InGaZnO4 in the amorphous state, O atom (bonded to 1 In and 3 Ga; to 1 In and 2 Ga without the defect; 2.83 Å from the defect) at interstitial H (charge -1; as a hydroxyl; nearest metals Ga at 2.5 Å, In at 2.7 Å, In at 2.9 Å, In at 2.9 Å and Zn at 3.0 Å) by LAK on r2SCAN geometries (remark: such values missed their lab check; a learned potential made the glass; it may ionize in a larger cell; metals trap two of the electrons, and in HSE06 such forms are almost never as stable as charge +1; includes a lasting rearrangement of the glass) -> nuclear quadrupole coupling constant C_Q of ¹⁷O -2.90 MHz
amorphous ternary oxide containing indium and zinc in a mole ratio of 1 to 3, O atom (bonded to 1 In and 3 Zn; 2.49 Å from the defect) at an O vacancy (charge +2; the missing O was bonded to 2 In and 2 Zn; nearest metals In at 1.6 Å, Zn at 2.8 Å, In at 2.8 Å, Zn at 3.2 Å and Zn at 3.2 Å) by LAK on r2SCAN geometries (remark: such values missed their lab check; a learned potential made the glass; includes a lasting rearrangement of the glass; the sign means little, as η is near 1) -> nuclear quadrupole coupling constant C_Q of ¹⁷O 2.14 MHz
In2O3 in the amorphous state, O atom (bonded to 3 In; 3.78 Å from the defect) at interstitial H (charge +1; as a hydroxyl; nearest metals In at 2.6 Å, In at 2.8 Å, In at 2.9 Å, In at 3.2 Å and In at 3.3 Å) by r2SCAN (remark: such values missed their lab check; a learned potential made the glass) -> nuclear quadrupole coupling constant C_Q of ¹⁷O 5.14 MHz, electric field gradient asymmetry parameter 0.36
amorphous phase of In-Ga-Zn-O with 3:1:1 cation stoichiometry, O atom (bonded to 2 In, 1 Ga and 1 Zn; 2.92 Å from the defect) at interstitial H (charge -1; as H on metal; nearest metals In at 1.7 Å, In at 2.1 Å, In at 3.1 Å, In at 3.5 Å and Ga at 4.0 Å) by r2SCAN (remark: such values missed their lab check; a learned potential made the glass; usually not the lowest form at this charge; includes a lasting rearrangement of the glass) -> nuclear quadrupole coupling constant C_Q of ¹⁷O -2.10 MHz, electric field gradient asymmetry parameter 0.78
amorphous In-Zn oxide (In:Zn = 1:1), O atom (bonded to 2 In and 2 Zn at 1.93 to 2.14 Å), defect-free, quenched sample 2 by r2SCAN with semicore states (remark: such values missed their lab check; a learned potential made the glass) -> nuclear quadrupole coupling constant C_Q of ¹⁷O -1.80 MHz
amorphous phase of In-Ga-Zn-O with 1:3:2 cation stoichiometry, O atom (bonded to 2 In and 1 Ga; 3.69 Å from the defect) at interstitial H (charge +1; as a hydroxyl; nearest metals Ga at 2.5 Å, In at 2.6 Å, Zn at 2.7 Å, Ga at 2.9 Å and Ga at 3.3 Å) by HSE06 on r2SCAN geometries (remark: such values missed their lab check; a learned potential made the glass) -> nuclear quadrupole coupling constant C_Q of ¹⁷O 4.87 MHz
amorphous phase of In-Ga-Zn-O with 2:1:3 cation stoichiometry, O atom (bonded to 2 In and 2 Zn; 2.93 Å from the defect) at an O vacancy (charge 0; the missing O was bonded to 1 In, 1 Ga and 2 Zn; nearest metals Ga at 1.7 Å, In at 1.9 Å, Zn at 2.0 Å, Zn at 2.6 Å and Ga at 2.8 Å) by r2SCAN (remark: such values missed their lab check; a learned potential made the glass; it may ionize in a larger cell; the sign means little, as η is near 1) -> nuclear quadrupole coupling constant C_Q of ¹⁷O -3.17 MHz, electric field gradient asymmetry parameter 0.90
amorphous ternary oxide containing indium and gallium in a mole ratio of 3 to 1, O atom (bonded to 2 In and 2 Ga; 3.09 Å from the defect) at an O vacancy holding one H (charge +1; as H on metal; the missing O was bonded to 3 In and 1 Ga; nearest metals Ga at 1.7 Å, In at 2.2 Å, In at 2.5 Å, Ga at 3.3 Å and In at 3.4 Å) by LAK on r2SCAN geometries (remark: such values missed their lab check; a learned potential made the glass; the sign means little, as η is near 1) -> nuclear quadrupole coupling constant C_Q of ¹⁷O -2.78 MHz
amorphous phase of In-Ga-Zn-O with 5:1:6 cation stoichiometry, O atom (bonded to 2 In and 2 Zn at 2.03 to 2.18 Å), pristine, quenched model 3 by HSE06 on r2SCAN geometries (remark: such values missed their lab check; a learned potential made the glass) -> nuclear quadrupole coupling constant C_Q of ¹⁷O 3.24 MHz
amorphous In-Ga-Zn oxide (In:Ga:Zn = 4:1:1), O atom (bonded to 2 In and 1 Ga; 3.36 Å from the defect) at interstitial H (charge +1; as a hydroxyl; nearest metals Zn at 2.5 Å, In at 2.6 Å, Ga at 2.6 Å, In at 2.7 Å and In at 3.0 Å) by HSE06 on r2SCAN geometries (remark: such values missed their lab check; a learned potential made the glass) -> nuclear quadrupole coupling constant C_Q of ¹⁷O 5.00 MHz
amorphous phase of In-Ga-Zn-O with 3:1:2 cation stoichiometry, O atom (bonded to 3 In and 1 Zn; 2.91 Å from the defect) at an O vacancy (charge +2; the missing O was bonded to 2 In and 1 Zn; nearest metals Zn at 2.0 Å, In at 2.3 Å, In at 2.6 Å, Ga at 3.2 Å and Zn at 3.3 Å) by LAK on r2SCAN geometries (remark: such values missed their lab check; a learned potential made the glass) -> nuclear quadrupole coupling constant C_Q of ¹⁷O -1.96 MHz
amorphous ternary oxide containing indium and gallium in a mole ratio of 1 to 1, O atom (bonded to 1 In and 2 Ga; 2.86 Å from the defect) at an O vacancy holding two H (charge 0; as two H on metals; the missing O was bonded to 1 In and 2 Ga; nearest metals Ga at 1.8 Å, In at 2.1 Å, Ga at 2.9 Å, Ga at 3.0 Å and Ga at 3.3 Å) by r2SCAN (remark: such values missed their lab check; a learned potential made the glass; includes a lasting rearrangement of the glass) -> nuclear quadrupole coupling constant C_Q of ¹⁷O 5.55 MHz, electric field gradient asymmetry parameter 0.36
amorphous phase of In-Ga-Zn-O with 3:2:1 cation stoichiometry, O atom (bonded to 1 In and 2 Ga; 3.78 Å from the defect) at interstitial H (charge +1; as a hydroxyl; nearest metals In at 2.6 Å, Ga at 2.6 Å, In at 2.8 Å, In at 3.1 Å and In at 3.1 Å) by HSE06 on r2SCAN geometries (remark: such values missed their lab check; a learned potential made the glass; includes a lasting rearrangement of the glass; the sign means little, as η is near 1) -> nuclear quadrupole coupling constant C_Q of ¹⁷O -4.61 MHz
amorphous In-Ga-Zn oxide (In:Ga:Zn = 10:1:1), O atom (bonded to 4 In; 2.81 Å from the defect) at an O vacancy holding one H (charge -1; as H on metal; the missing O was bonded to 3 In; nearest metals In at 2.1 Å, In at 2.2 Å, In at 2.4 Å, Ga at 2.9 Å and In at 3.5 Å) by HSE06 on r2SCAN geometries (remark: such values missed their lab check; a learned potential made the glass; it may ionize in a larger cell; metals trap two of the electrons, and in HSE06 such forms are almost never as stable as charge +1; includes a lasting rearrangement of the glass) -> nuclear quadrupole coupling constant C_Q of ¹⁷O -2.21 MHz
amorphous In-Ga-Zn oxide (In:Ga:Zn = 4:2:3), O atom (bonded to 3 In and 1 Zn at 2.02 to 2.25 Å), defect-free, quenched sample 4 by HSE06 on r2SCAN geometries (remark: such values missed their lab check; a learned potential made the glass) -> nuclear quadrupole coupling constant C_Q of ¹⁷O 1.67 MHz
amorphous phase of In-Ga-Zn-O with 2:1:1 cation stoichiometry, O atom (bonded to 3 In and 1 Ga; 2.73 Å from the defect) at an O vacancy (charge 0; the missing O was bonded to 1 In and 2 Ga; nearest metals Ga at 1.6 Å, Ga at 1.6 Å, In at 2.1 Å, Zn at 3.2 Å and In at 3.2 Å) by HSE06 on r2SCAN geometries (remark: such values missed their lab check; a learned potential made the glass) -> nuclear quadrupole coupling constant C_Q of ¹⁷O -3.47 MHz